We ran hybrid DFT (HSE06) on Ga2Al2NSb3 (P3m1) (on the lattice of Ga2Al2NAs3) and found that its theoretical electronic band gap is 0.00 eV.